Calculated properties

Si(111) (top Si atoms each bonded to one OH) after replacing 5.2 OH/nm² with F, cell area 1.15 nm² | rev-vdW-DF2//r2SCAN+rVV10 (remark: r2SCAN+rVV10 missed its lab check on level shifts) | vacuum level shift relative to the unmodified surface, referenced to the electrostatic potential deep in the slab: 1.28 eV
H at an interstitial site in amorphous In-Al oxide (In:Al = 2:1 at. ratio), average over sites | DFT-r2SCAN (remark: a learned potential made the glass; probably too shallow; leaves out levels buried in the valence band, so may be too shallow) | occupied KS level of H measured from the conduction-band minimum, q = -1: -1.29 eV
a-HfO<sub>2</sub> with F (reconstructed), recoil ejection of O from the surface, primary knock-on atom O, 3.15 Å deeper than the outermost atom, 3 O–Hf bonds to the slab, directed along the normal toward vacuum, 1.19 nm² cell, 0 K | r2SCAN molecular dynamics (remark: not checked against measurements; a learned potential made the glass; from the kinematics of one elastic head-on hit from behind, so not a sputtering threshold) | lowest helium ion kinetic energy that can impart the threshold recoil: 16.5 eV | lowest neon ion kinetic energy that can impart the threshold recoil: 10.7 eV | lowest argon ion kinetic energy that can impart the threshold recoil: 12.9 eV | lowest krypton ion kinetic energy that can impart the threshold recoil: 19.6 eV | lowest xenon ion kinetic energy that can impart the threshold recoil: 27.2 eV | electron beam energy at the knock-on threshold: 71.8 keV
CH<sub>3</sub>CH<sub>2</sub>OH* → CH<sub>3</sub>CHOH* + H* on Ru(0001) already carrying 2.0 × 10¹⁴ CH<sub>2</sub>CHCHCH<sub>2</sub>/cm², A = 1.02 nm² | harmonic transition-state theory on rev-vdW-DF2 (remark: this method missed its lab check on clean surfaces' barriers) | 200 °C forward rate constant, log10(k/s⁻¹): 5.8 | 300 °C forward rate constant, log10(k/s⁻¹): 7.0 | 400 °C forward rate constant, log10(k/s⁻¹): 7.8 | lg(k<sub>rev</sub>/s⁻¹) at 300 °C, site-normalised, unit coverages: 5.3
amorphous indium gallium zinc oxide with an atomic ratio of In:Ga:Zn = 1:3:6, Zn atom (bonded to 3 O; to 5 O without the defect; 2.56 Å from the defect) at an O vacancy (charge +2; the missing O was bonded to 1 Ga and 3 Zn; nearest metals Zn at 2.2 Å, Ga at 2.3 Å, Zn at 2.5 Å, Zn at 2.6 Å and Ga at 3.1 Å) | DFT-r2SCAN (remark: not checked against measurements; a learned potential made the glass; includes a lasting rearrangement of the glass; without the cell's charged background, about 0.2 eV higher per unit of positive charge; with the core hole its sign may differ) | Zn 1s BE shift (initial state only) vs. mean Zn BE of the defect-free film: 0.40 eV | initial-state Zn 1s core-level shift (CLS) from the same atom's binding energy in the pristine structure: 0.29 eV
alpha-cristobalite SiO<sub>2</sub> (101) surface bearing 4.9 F per square nanometre, ligand transfer F* + Htfac → tfac* + HF (tfac = trifluoroacetylacetonate), which hands tfac to a top Si atom (originally bonded to 3 O and 1 F), cell area 1.63 nm² | HSE06-D3(BJ)//r2SCAN+rVV10 (remark: r2SCAN+rVV10 missed its lab check on barriers; the product has a lower form) | E<sub>a</sub>,overall (largest rise from any state to a later one, incl. desorption): 1.41 eV
gas-phase oxygen atom transfer reaction Ir(CH<sub>2</sub>CHCH<sub>2</sub>)(CO)<sub>2</sub> + N<sub>2</sub>O → IrO(CH<sub>2</sub>CHCH<sub>2</sub>)(CO)<sub>2</sub> + N<sub>2</sub> | ωB97X-D3(BJ) | entropy of the singlet transition state for step 2 of 2 relative to the separated reactants at 298 K and 1 bar: -123.1 J/(mol K) | zero-point correction to the barrier measured from the separated reactants for step 2 of 2 on the singlet pathway: -8.1 kJ mol⁻¹
(0001)-oriented beta-Si<sub>3</sub>N<sub>4</sub> with surface concentrations of 6.0 NH<sub>2</sub>/nm2 and 6.0 NH/nm2, reaction N-SiH2Me* + NH3 → N-SiHMe(NH2)* + H2 (co-reactant's ligand exchange; following N-H* + SiH3Me → N-SiH2Me* + H2; the grafted Si is bonded to one NH of the surface), simulation cell of area 1.50 nm² | transition-state theory on HSE06-D3(BJ)//r2SCAN+rVV10 with a ωB97M-V cluster correction (remark: r2SCAN+rVV10 missed its lab check on barriers) | log10 of the first-order rate constant in s⁻¹ for barrier crossing from the adsorbed state at 300 °C: -2.9 | log10 of the first-order rate constant in s⁻¹ for barrier crossing from the adsorbed state at 400 °C: -0.8
adsorbate-free Ir (111) facet, Cl atom (bonded to In, and to Ir of the surface; one of 2 alike) of intact adsorbed InCl3, surface coverage 0.98 nm⁻² | PBEsol ΔSCF on r2SCAN+rVV10 geometries (remark: its lab check passed, but had no case like this; at best metastable, as a reacted form is lower) | E<sub>B</sub>(Cl 2p3/2) (E<sub>F</sub> = 0, calibrated to one experimental line): 197.90 eV
4H-polytype SiC(11-20) otherwise covered by H, reaction H(g) + CH3* → CH4(g) (abstraction by a radical) at a surface Si atom, C-H at a neighbouring site, 1.07 nm² periodic surface cell | transition-state theory on ωB97M-V//r2SCAN+rVV10 (remark: r2SCAN+rVV10 missed its lab check on barriers) | log10(rate/s⁻¹) per free site from the gas at 1 Torr, 1100 °C: 1.1 | log10(rate/s⁻¹) per free site from the gas at 1 Torr, 1350 °C: 1.7 | log10(rate/s⁻¹) per free site from the gas at 1 Torr, 1600 °C: 2.2
reactant complex of the gas-phase oxidative addition Cu(hfac) + N2H4 → Cu(hfac)(NH2)2, singlet; hfac: hexafluoroacetylacetonate | ωB97M-V//ωB97X-D3(BJ) (remark: not checked against measurements) | relative enthalpy at 298 K (vs. separated reactants): -134.6 kJ mol⁻¹
non-crystalline Ga-Zn oxide of metal composition Ga:Zn = 2:1, Zn atom (bonded to 4 O; 3.93 Å from the defect) at interstitial H (charge -1; as a hydroxyl; nearest metals Zn at 2.3 Å, Ga at 2.4 Å, Ga at 2.5 Å, Ga at 2.7 Å and Ga at 2.8 Å) | DFT-r2SCAN (remark: such values missed their lab check; a learned potential made the glass; metals trap two of the electrons; includes a lasting rearrangement of the glass) | C_Q (e²qQ/h) of ⁶⁷Zn: 34.6 MHz | η<sub>Q</sub>: 0.60
non-crystalline In-Ga oxide of metal composition In:Ga = 2:1, In atom (bonded to 6 O at 2.10 to 2.30 Å), melt-quench model no. 6, without defects | r2SCAN with semicore states (remark: such values missed their lab check, which had only other elements; a learned potential made the glass) | C_Q(¹¹⁵In): 193 MHz
nickel monosilicide (NiSi) (Pnma), Pt-O pair (Pt on Ni's site and O off-centre on a vacant Ni site), structure type: MnP, supercell size: 96 sites | RPBE on rescaled r2SCAN geometries (remark: not checked against measurements; may include binding to the vacancy beside O; the interaction reaches far, so further shells and periodic images may matter) | E<sub>b</sub> of the most stable configuration found (E<sub>b</sub> > 0 for attraction): 0.126 eV
diamond-cubic Ge (Fd-3m), Hg on Ge's site, in its lowest form at each charge | DFT-HSE06 (remark: the spin is unsure; a charge isn't stable at this strain) | defect level (0/-1) above E<sub>v</sub> with +2% biaxial strain in the (001) plane, in the energetically preferred orientation: -0.079 eV
ordered Hf<sub>0.5</sub>Zr<sub>0.5</sub>O<sub>2</sub> (Pc), aluminum-for-zirconium substitution paired with a tantalum-for-hafnium substitution, atomically ordered alloy, global-minimum geometry for each charge state q | DFT-HSE06 (remark: the supercell may bias an open shell's anisotropy; not checked against measurements) | change in defect formation energy at -1.5% volumetric strain under hydrostatic deformation, charge state -1, Fermi level at the VBM: -108 meV | change in defect formation energy at +1.5% volumetric strain under hydrostatic deformation, charge state -1, Fermi level at the VBM: 98 meV | E<sub>form</sub>(ε<sub>biax</sub> = -2%) − E<sub>form</sub>(ε<sub>biax</sub> = 0), (001) plane, q = -1, E<sub>F</sub> = E<sub>V</sub>: -324 meV | strain-induced shift in formation energy for charge state q = -1 with E<sub>F</sub> at the valence band maximum, uniaxial stress along [100], ε = -1%: -51 meV | strain-induced shift in formation energy for charge state q = -1 with E<sub>F</sub> at the valence band maximum, uniaxial stress along [100], ε = +1%: 38 meV
TiSi (Pnma), (010) surface, FeB-type structure, axes b < c < a, 18.2 Å slab, relaxed in the 1×1 cell, cut between atomic planes 1.82 Å apart, with Ti and Si outermost on both sides, for the Ti atom 1.86 Å below the outermost atom | DFT-r2SCAN | vertical shift from the bulk lattice site (positive towards the vacuum): 0.05 Å | in-plane displacement from the bulk position: 0.03 Å | QTAIM atomic charge: 1.22 e | minimum Ti-Si distance: 2.558 Å
a-Al<sub>2</sub>O<sub>3</sub> functionalized with OH at 7.2 groups/nm², Ti atom (in Cl3Ti; bonded to 3 Cl, and to O of the surface) of the adsorbed product of the step O-H* + TiCl4 → O-TiCl3* + HCl, surface coverage 0.90 nm⁻² | r2SCAN ΔSCF on r2SCAN+rVV10 geometries (remark: its lab check passed, but had no case like this; one small patch, and a learned potential made the glass; the surface is metastable, as it has a lower form; its calibration, in a metal, may not carry over; the product may have lower forms; less sure, as electrons probably drifted into a level that the hole pulls down; less sure for a transition metal in a compound) | Ti 2p3/2 binding energy (referenced to the vacuum level of the adsorbate-free surface, calibrated to one measured line): 462.91 eV
aqueous-phase scission of the indium–nitrogen bond in In(NH<sub>2</sub>)<sub>2</sub>(NH<sub>3</sub>)-NHIn(NH<sub>2</sub>)<sub>2</sub>(NH<sub>3</sub>) (a molecular model for InN) by HCl, explicit solvation by 3 extra waters, 1 molar etchant in preassociated form, bond from metal to entering group formed first | ωB97M-V/SMD//B3LYP-D4 (remark: this method missed its lab check; includes the metal's uptake of water; the metal may hold too few waters; forms with a further bridge, which can be much lower, were left out) | electronic energy of the reactant complex relative to the isolated reactants: -373.6 kJ mol⁻¹ | relative electronic energy of TS1 (In–Cl bond forming, separated reactants = 0): -352.5 kJ mol⁻¹ | relative electronic energy of the intermediate with the bond uncleaved and a new ligand other than water at the metal center (separated reactants = 0): -355.5 kJ mol⁻¹ | electronic energy of TS2 (In-N bond cleavage) relative to the separated reactants: -303.2 kJ mol⁻¹ | E<sub>el</sub>(product complex) − E<sub>el</sub>(separated reactants): -325.9 kJ mol⁻¹
antipolar orthorhombic (Pbca) Hf0.5Zr0.5O2 with N on 3.12% of the anion sites and compensating vacancies on 1.56% of the O sites, clamped to the polar phase's (111) plane at +2% biaxial strain, in its own lowest orientation, one quasi-random Hf16Zr16O61N2 cell | HSE06 on r2SCAN+rVV10 geometries (remark: not checked against measurements) | calculated E<sub>gap</sub> (counting any defect levels): 4.62 eV
baddeleyite (zirconium dioxide), tantalum-for-zirconium substitution, total spin moment of 0 μB in the +1 charge state and 1 μB in the 0 charge state | r2SCAN + one-dimensional multiphonon theory with HSE06 coupling (remark: from an extrapolated curve; near or past the s-wave limit, so it only shows fast capture; such values missed their lab check badly, and real capture can be far faster) | direct MPE electron capture cross section at 300 K (initial charge +1): 1.8e-13 cm²
the reaction CH3NC(CH3)NC* → CH2NC(CH3)NC* + H* on Co(0001) | harmonic transition-state theory on RPBE//rev-vdW-DF2 | 200 °C forward rate constant, log10(k/s⁻¹): 3.1 | 300 °C forward rate constant, log10(k/s⁻¹): 4.7 | 400 °C forward rate constant, log10(k/s⁻¹): 5.8 | lg(k<sub>rev</sub>/s⁻¹) at 300 °C, site-normalised, unit coverages: 8.2
H-terminated Si(111) except at the reaction site, reaction I* + H* → HI(g) (recombinative desorption) at two neighbouring top atoms (Si-I and Ge-H), surface supercell of 1.15 nm² | RPBE//r2SCAN+rVV10 (remark: not checked against measurements) | ΔE to the non-interacting products (reaction energy): 2.48 eV
molybdenum (Mo) (Im-3m), Ta-C pair (Ta on Mo's site and interstitial C), 108-site supercell, pair separation 3.53 Å, 2 common host neighbors, C coordinated by 6 Mo | PBEsol on rescaled r2SCAN geometries (remark: not checked against measurements) | E<sub>b</sub> (positive if bound): 0.048 eV
zinc(II) oxide (ZnO), nitrogen-for-oxygen substitution paired with a silicon-for-zinc substitution, charge +1, Cs symmetry, atom: the defect's Si, with 3 O and 1 N as neighbours | DFT-r2SCAN | on-site force constant along the stiffest axis (all other atoms fixed): 41.3 eV/Å² | self-force constant along the middle principal axis with the rest of the lattice frozen: 33.8 eV/Å² | on-site force constant along the softest direction (all other atoms fixed): 33.2 eV/Å²
gallium(III) nitride (GaN), boron-for-gallium substitution paired with the nitrogen vacancy, total spin moment of 0 μB in the +3 charge state and 1 μB in the +2 charge state | HISS (remark: one charge is never the lowest (negative U); this method missed its lab check) | (3+/2+) defect level above the top of the valence band: 1.35 eV | (3+/2+) defect level below the bottom of the conduction band: 2.71 eV
GeSe<sub>2</sub> glass, reaction Se-Se + H2S → Se-SH + H-Se of one molecule with one Se-Se bond, at one 2.34 Å bond picked for a low transition state and for a low product, with the attacked Se bonded to 1 Se and 1 Ge, and the leaving Se to 1 Se and 1 Ge at an angle of 101° to the bond, at the transition state | r2SCAN+rVV10 (remark: a learned potential made the glass; other bonds change too; a higher saddle may lie on the way) | imaginary normal-mode frequency with the remainder of the glass matrix immobilized: 27 cm-1 | internuclear distance r(Se–Se), attacked atom to leaving atom: 3.40 Å | interatomic distance from the attacked Se center to the S of the reacting molecule: 2.22 Å | S–H distance (S from the molecule, H the transferred atom): 1.36 Å | distance between the leaving Se and the transferred H: 4.88 Å
RhAl(110)/FE-HfO<sub>2</sub>(001) (Pca2_1)/RhAl(110) junction at zero bias (short circuit), 8 cation planes thick, CsCl-type RhAl strained to fit the film, abrupt single-domain model, polarization counted from cubic fluorite, polarized from bottom to top, with one O moved from the film's outermost layer into the electrode at the bottom interface, one per 79 Å², neutral cell, planes counted from the interface that the polarization points away from | r2SCAN+rVV10 (remark: not checked against measurements; an electrode reconstructed) | defect-induced band shift in cation layer 1 with respect to the Fermi level: -0.04 eV | defect-induced band shift in cation layer 2 with respect to the Fermi level: -0.16 eV | defect-induced band shift in cation layer 3 with respect to the Fermi level: -0.17 eV | defect-induced band shift in cation layer 4 with respect to the Fermi level: -0.13 eV | defect-induced band shift in cation layer 5 with respect to the Fermi level: -0.09 eV | defect-induced band shift in cation layer 6 with respect to the Fermi level: -0.06 eV
Si(CH<sub>2</sub>Cl)(CH<sub>3</sub>)<sub>2</sub>-OSiH<sub>3</sub> in water, starting structure, before any attack on the bond at the dash | B3LYP-D4/C-PCM | length of the Si–O bond to the leaving group: 1.657 Å
Rh(Me-amd)(CO)<sub>2</sub>-based thermal ALD of rhodium on rhodium (111) with H<sub>2</sub>O<sub>2</sub> as the second reactant, doses: 10 Pa for 2 s then 100 Pa for 10 s, with 5 s purges, Me-amd: N,N'-dimethylacetamidinate | a mean-field microkinetic model on optB88-vdW//rev-vdW-DF2 (worse than guessing on published processes) (remark: this model missed its lab check; depends on steps whose barriers are unknown; the model has no sink for the precursor's carbon, so any that stays limits growth; self-limited growth) | net areal density of Rh atoms added per cycle at 200 °C: 2.8 atoms/nm² | net areal density of Rh atoms added per cycle at 300 °C: 6.0 atoms/nm²
Zn-Sn codoped zincblende AlN with 25% and 25% of the cations replaced, respectively, stress-free, Al<sub>24</sub>Zn<sub>12</sub>Sn<sub>12</sub>N<sub>48</sub> SQS supercell, one configuration | r2SCAN+rVV10 (remark: not checked against measurements) | energy relative to the wurtzite-type (B4) structure: 3.7 meV per formula unit
slab model of the monoclinic Hf<sub>0.5</sub>Zr<sub>0.5</sub>O<sub>2</sub> (-111) surface (P21/c, free-standing, 6 cation layers), Hf and Zr in alternate planes, 2×1 cell, bare, doped with 1 Si for Hf per 88 Å² cell, dopants in the second cation layer | PBEsol on r2SCAN+rVV10 geometries (remark: the same calculation in r2SCAN+rVV10 missed its lab check) | segregation energy, E(Si at this site) − E(Si at slab center): -0.021 eV per Si